Simulation summary

compound	space group	case	functional	remark	result
P42/nmc tetragonal HfO₂ containing 9.38% aluminum and 9.38% phosphorus on the metal sites	-	zero pressure, one Hf₂₆Al₃P₃O₆₄ SQS	PBEsol	the same calculation in r2SCAN+rVV10 missed its lab check; the tetragonal cell is distorted, and is tetragonal only on average; the cell is held, and may deform if free; linear only in small fields	direction-averaged clamped-strain static permittivity 26.2; lowest principal clamped static permittivity ε^S 22.0; second-largest principal static permittivity at constant strain 25.3; largest principal low-frequency dielectric constant, clamped (fixed strain) 31.3
cubic diamond (carbon)	-	Re_{C} defect, charge +1, spin 1, about Td symmetry, nucleus: C with 4 C at 1.53 to 1.55 Å, 4.38 Å from the atom with the most spin, mean of 12 alike	PBEsol on HSE06 geometries	-	isotropic ¹³C hyperfine coupling constant 0.54 MHz; axial component b of the carbon-13 hyperfine tensor (A∥ = a + 2b) 0.22 MHz; net spin within the atom's Voronoi cell 0.000 electrons
α-cristobalite SiO₂(101) slab bearing 4.9 single silanols (≡Si-OH) per square nanometer of surface	-	band of the symmetric N-C stretch of CH3 bonded to N (mixed with the N-N stretch of NH bonded to Hf and N; one mode per cell) at the reacting site after the step O-HfCl3* + Me2NNH2 → O-HfCl2(NHNMe2)* + HCl (earlier: HfCl4 binds at O-H and loses Cl as HCl), simulation cell of 1.6 nm²	r2SCAN+rVV10	not checked against measurements; the product may have lower forms	infrared band strength per cell for out-of-plane polarisation 3.2 km/mol
otherwise adsorbate-free InSb(110) surface	-	reaction C2H5* + H* → C2H6(g) (recombinative desorption) at two top atoms that face each other across a trough (In-C2H5 and Sb-H), surface supercell of 1.80 nm²	r2SCAN+rVV10	-	TS distance between the C and H atoms that become bonded 1.66 Å; R(In-C) in the transition-state geometry, bond broken 2.40 Å; R(Sb-H) in the transition-state geometry, bond broken 1.90 Å; lower bound on the imaginary frequency of the transition state 1015 cm⁻¹
clean Si(001)-2×1 at an in-plane strain of +1.5%	-	reaction Al (second layer) + Si (top layer) → Al (top layer) + Si (second layer) (direct exchange between the top two layers; the two bonded atoms swap places directly, with no adatom or vacancy to help), surface supercell of 2.44 nm²	RPBE//r2SCAN+rVV10	not checked against measurements; a bare dimer is flat rather than buckled in some state; on this stretched face a flat dimer may be lower	ΔE‡_rev, largest rise from a minimum to a saddle 1.78 eV
ordered Ga₀.₅Al₀.₅Sb	P4̄m2	Cd_{Al} defect, ordered alloy	DD-RSH-CAM	spin-orbit coupling matters here, and is left out; may be too deep; this method missed its lab check	transition level ε(-/0) measured from the VBM 0.23 eV; transition level ε(-/0) measured down from the CBM 0.93 eV
monoclinic zirconia	P2₁/c	V_{O}-Nb_{Zr}, charge state -1, S = 1, O site with 4 Zr neighbors at 2.21 Å on average, approximate C1 symmetry	r2SCAN on HSE06 geometries	-	spin population summed over all Nb atoms 1.39 electrons; spin population summed over all O atoms 0.41 electrons; spin population summed over all Zr atoms 0.19 electrons
Cl-covered Au(111) at a coverage of 10.3 Cl atoms/nm², starting from the clean surface	-	removal of one surface atom as AuCl2(g), cell area 0.87 nm²	rev-vdW-DF2//r2SCAN+rVV10	not checked against measurements; a rebuilt layer, which a real surface needn't reach; an upper bound	removal energy at the easiest site found, with any ligands taken from the surface 1.57 eV
MoOCl₄* → MoOCl₃* + Cl* on Mo(321) already carrying 7.2 × 10¹⁴ CO/cm²	-	A = 1.11 nm²	rev-vdW-DF2	this method missed its lab check on clean surfaces' barriers; the layer rearranges into a higher form than its reference, and a lower one may exist	transition-state energy relative to that on the clean surface, both referenced to the gas phase 2.64 eV
Gd_Hf at the 180° domain wall on (110) in polar orthorhombic Hf₀.₅Zr₀.₅O₂ (space group Pca2_1)	-	tetragonal pattern inverted, polar layers in register, layer-ordered cations alternating along c, defect in charge state -1 at (0, 0, 0) (non-polar parent cell), wall coverage 1 per 74 Å², O-crossing path for wall motion through the cation plane	HSE06 on r2SCAN+rVV10 geometries	not checked against measurements; depends on the cell's width	total barrier to moving the same area of domain wall with no defect present 0.283 eV
F on O's site in amorphous In-Ga-Zn oxide (In:Ga:Zn = 5:1:6)	-	at an O site originally bonded to Zn at 1.91 Å, Zn at 1.93 Å, Zn at 1.94 Å, Zn at 1.98 Å	HSE06	a learned potential made the glass; not checked against measurements; one site in one model	Fermi level, counted upwards from the conduction band minimum, at which the ion takes two electrons and parts into a neutral O vacancy and a distant ion (charge +1) 0.49 eV
splitting of CH₃OH* into CH₃* + OH* on the mixed silicon/titanium-terminated Ti₅Si₃(0001) surface	-	-	rev-vdW-DF2	not checked against measurements; the program warned about an electronic state	surface reaction energy ΔE, each adsorbate in its own cell -3.23 eV
gas-phase oxygen transfer Pt(acac)2 + N2O → PtO(acac)2 + N2	-	acac: acetylacetonate	ωB97M-V//ωB97X-D3(BJ)	-	Eckart-barrier tunneling enhancement factor at the highest saddle point at 100 °C 1.4; Eckart-barrier tunneling enhancement factor at the highest saddle point at 200 °C 1.2; Eckart-barrier tunneling enhancement factor at the highest saddle point at 300 °C 1.1; Eckart-barrier tunneling enhancement factor at the highest saddle point at 400 °C 1.1
the first intermediate in the aqueous oxidation of the Ge-Si bond of Ge(SiH3)(OH)2-SiH3 (a cluster model of SiGe) by HO2⁻	-	2 further explicit waters, etchant at 1 mol/L, multistep oxidation; at this point: with the bond whole	ωB97M-V/SMD//B3LYP-D4	-	Wiberg bond index of the Ge–Si bond to the leaving group 0.57; intrinsic atomic orbital (IAO) charge on the Ge center 0.63 e; charge of the departing Si atom in the intrinsic atomic orbital basis 0.76 e
Co (cobalt)	P6₃/mmc	cleavage along a (0001) plane doped with Au at Co sites, 1 Au per 4 primitive in-plane unit cells (planar density 4.78 × 10¹⁴ cm⁻²), electrically neutral cell, fracture plane between layers initially 1.98 Å apart	RPBE on rescaled PBEsol geometries	not checked against measurements	change in the work of rigid separation from the pure host value, per gold atom -0.93 eV; σ_max of the rigid traction–separation curve (estimated at the PBEsol peak position) 25.2 GPa; peak traction change Δσ_max/σ_max,0 relative to the pure crystal (estimated at the PBEsol peak opening) -12.9 %
a single Ni adatom on Ir(100)	-	-	transition-state theory on PBEsol with r2SCAN+rVV10's prefactor	the same calculation in r2SCAN+rVV10 missed its lab check on barriers; functionals disagree on its spin	site-to-site jump frequency per path along the easiest direction at 25 °C 0.0013 s⁻¹; site-to-site jump frequency per path along the easiest direction at 100 °C 1.6 s⁻¹; site-to-site jump frequency per path along the easiest direction at 250 °C 5700 s⁻¹; site-to-site jump frequency per path along the easiest direction at 400 °C 530000 s⁻¹
a-In–Ga–Zn–O with cation ratio In:Ga:Zn = 2:1:2	-	O atom (bonded to 2 Ga and 1 Zn; to 1 In, 2 Ga and 1 Zn without the defect; 3.30 Å from the defect) at interstitial H (charge -1; as a hydroxyl; nearest metals Zn at 2.3 Å, Zn at 2.4 Å, In at 2.4 Å, Zn at 2.5 Å and Ga at 3.3 Å)	HSE06 on r2SCAN geometries	such values missed their lab check; a learned potential made the glass; it may ionize in a larger cell; metals trap two of the electrons, and in HSE06 such forms are almost never as stable as charge +1	C_Q (e²qQ/h) of ¹⁷O 5.38 MHz
unsupported (001) nanosheet comprising 6 cationic layers of t-HfO₂ (P42/nmc)	-	indexed with a = 3.6 Å, b = 3.6 Å, c = 5.2 Å, coverage of 4 H₂O per 25 Å² on each surface	HSE06 on r2SCAN+rVV10 geometries	not checked against measurements; it may have no barrier to the lower form; some molecules are loosely bound and turn easily; sensitive to the arrangement of H; only metastable; the k-mesh can miss a band edge	EA (bulk band edge, mean of both faces) 2.04 eV
cubic strontium titanate	Pm3̄m	Ir_{Sr} defect	DD-RSH-CAM	a further charge may be stable	most positive stable charge state 5 e; lowest stable charge state q -1 e
W(110) with one threefold-site O atom per two top-layer W atoms (2×1 periodicity)	-	Cl atom (in Cl3Ti; bonded to Ti, and to W of the surface) of the adsorbed product of the step TiCl4 → TiCl3* + Cl*, coverage = 0.88/nm2	r2SCAN+rVV10	the product may have lower forms	d(Cl–Ti) 2.37 Å; r(Cl_ads–W_surf) 2.52 Å; z coordinate relative to the highest non-hydrogen atom of the slab without adsorbate 1.4 Å
β-Si₃N₄(0001) with surface densities of 6.0 nm⁻² for NH₂ and 6.0 nm⁻² for NH	-	band of the antisymmetric N-H stretch of weakly hydrogen-bonded NH2 bonded to Hf and Si (one mode per cell) at the reacting site after the step N-H* + HfCl4 → N-HfCl3* + HCl, simulation cell of 1.5 nm²	rev-vdW-DF2	the product may have lower forms	mean bond distance of the stretching bonds 1.023 Å
OH-terminated amorphous Al₂O₃ (7.2 OH nm⁻²)	-	Mo atom (in C12H31MoN4; bonded to 4 N, and to O of the surface) of reacted Mo(NtBu)2(NMe2)2 (turned into C12H31MoN4 (with H from the slab, on O)), coverage = 0.45/nm2	r2SCAN+rVV10	one small patch, and a learned potential made the glass; the surface is metastable, as it has a lower form; other products may be lower	minimum bond distance r_min(Mo–N) 1.75 Å; maximum bond distance r_max(Mo–N) 2.25 Å; r(Mo_ads–O_surf) 2.16 Å; z coordinate relative to the highest non-hydrogen atom of the slab without adsorbate 1.3 Å
β-Ga2O3 (C2/m) with As on 8.33% of the Ga sites (3.2×10²¹ cm⁻³)	-	periodic array of neutral dopants, site beside 6 O, at the undoped r2SCAN lattice, site symmetry m, no spin-orbit coupling	TASK on r2SCAN geometries	not checked against measurements	centroid of the As p resonance in the conduction band relative to E_VBM 7.37 eV; bottom of the As p level in the conduction band (above the valence band edge) 6.44 eV; top of the As-p-derived conduction-band states above the valence band maximum 8.73 eV; filling of the As p level in the conduction band 0.0 %; share on As of the As p level in the conduction band 30 %
indium gallium oxide (amorphous, 3 In per 1 Ga)	-	O atom (neighbours Ga at 1.96 Å (which has 4 O), Ga at 1.97 Å (4 O), In at 2.17 Å (4 O); 2.24 Å from the defect) at an O vacancy (charge +2; the missing O was bonded to 3 In and 1 Ga; nearest metals Ga at 2.0 Å, In at 2.3 Å, In at 2.7 Å, In at 2.8 Å and In at 3.1 Å), broadened by 1 eV, energy scale aligned to the experimental peak of ZnO	r2SCAN with a full core hole	such values missed their lab check; a learned potential made the glass	O K-edge absorption onset at a cross section of 0.25 Mb 531.94 eV; O K-edge XAS centroid (528–548 eV) 538.17 eV; 1st peak energy in O K-XANES (of 3 peaks) 533.4 eV; energy of the 2nd of 3 maxima in the oxygen K-edge X-ray absorption spectrum 536.2 eV; hν at O K-edge XAS peak 3 of 3 541.1 eV
pre-reaction complex of the gas-phase protolysis PtCl₂(CO)₂ + CH₃CH₂OH → Pt(CH₃CH₂O)Cl(CO)₂ + HCl	-	S = 0	PBE0-D3(BJ)//ωB97X-D3(BJ)	not checked against measurements	relative enthalpy at 298 K (vs. separated reactants) -25.0 kJ mol⁻¹
AlN (space group P63mc) with 1.39% Sn occupancy of the Al sites (6.7×10²⁰ Sn atoms per cm³)	-	regularly spaced neutral dopants, constrained to the pristine r2SCAN cell, no SO coupling	TASK on r2SCAN geometries	not checked against measurements	magnetic moment per dopant atom 1 μB; local magnetization on Sn 0.21 μB; local magnetic moment on the neighbors of Sn 0.48 μB
SiO₂ (nitrided) on SiC (4H polytype, polar planes)	-	N atom (bonded to 1 H at 1.03 Å and 3 Si at 1.86 to 1.96 Å; bonded to the added H; 1.2 Å into the amorphous SiO2 from the interface at the Si face (0001) of 4H-SiC) at interstitial H (charge +1; 1.4 Å into the amorphous SiO2 from the interface at the Si face (0001) of 4H-SiC) in a stack	PBEsol ΔSCF on HSE06 geometries	atoms' shifts narrowly missed their lab check; one small model of the interface	N 1s BE shift vs. the same atom without the defect 2.46 eV; N 1s binding-energy shift excluding final-state screening, vs. the same atom with no defect 2.38 eV; screening part of the defect-induced N 1s core-level shift (same atom, with vs. without the defect) 0.08 eV
bare Si(100), with buckled dimers (p(2×2))	-	Cl atom (in ClMoO2; bonded to Mo) of reacted MoO2Cl2 (split into ClMoO2 (on Si) and Cl (on Si)), coverage 0.85 per nm²	PBEsol ΔSCF on r2SCAN+rVV10 geometries	its lab check passed, but had no case like this; other products may be lower	E_B(Cl 2p3/2) (adsorbate-free surface E_vac = 0, calibrated to one experimental line) 203.84 eV
indium zinc oxide (amorphous, 5 In per 1 Zn)	-	O atom (bonded to 3 In at 2.07 to 2.14 Å), defect-free quenched configuration #4	r2SCAN with semicore states	such values missed their lab check; a learned potential made the glass	C_Q (e²qQ/h) of ¹⁷O 5.30 MHz
uncovered (111) face of copper	-	Co atom (bonded to 5 C, and to Cu of the surface; one of 2 alike) of intact adsorbed Co2(CO)8, coverage = 1.14/nm2	r2SCAN ΔSCF on r2SCAN+rVV10 geometries	not checked against measurements; at best metastable, as a reacted form is lower; less sure for a transition metal in a compound	Co 2p3/2 CLS (reference: Co bonded to 5 C and Co in Co₂(CO)₈ gas, adsorbate-free surface WF added) -2.89 eV; initial-state component of the Co 2p3/2 binding-energy shift with respect to Co bonded to 5 C and another Co in the free Co₂(CO)₈ molecule (vacuum-referenced by adding the adsorbate-free surface's work function) -0.53 eV; screening contribution to the Co 2p3/2 binding energy shift with respect to Co bound to 5 C and Co in gaseous Co₂(CO)₈ (adsorbate-free surface work function added) -2.36 eV
isolated slab with 6 metal-atom layers built from bulk ferroelectric Pca21 ZrO₂ in the (100) orientation	-	polar axis along c, 1×2 supercell, clean surfaces, 2 In substituting for Zr in the outermost cation layer, 1 O vacancy, both per 51 Å² supercell	r2SCAN+rVV10	not checked against measurements; the doped film is only metastable	mean effective co-ordination number of indium 4.25; average nearest-neighbor bond length of In 2.067 Å; mean net atomic charge of In from Bader analysis 1.88 e; minimum In–In separation 3.63 Å; separation of the closest In–V_O pair 2.48 Å; mean Δ(bond vector) far from dopants 0.01 Å
a-In–Ga–Zn–O with cation ratio In:Ga:Zn = 5:1:3	-	Zn atom (neighbours O at 1.94, 1.94 and 1.98 Å; H at 1.62 Å; nearest metal Zn at 2.85 Å; 1.62 Å from the defect) at an O vacancy holding one H (charge -1; as H on metal; the missing O was bonded to 2 In and 2 Zn; nearest metals In at 1.7 Å, In at 2.0 Å, Zn at 2.3 Å, Zn at 2.9 Å and Ga at 3.6 Å)	LAK on r2SCAN geometries	such values missed their lab check; a learned potential made the glass; it may ionize in a larger cell; metals trap two of the electrons, and in HSE06 such forms are almost never as stable as charge +1	C_Q(⁶⁷Zn) 21.1 MHz; EFG tensor asymmetry 0.79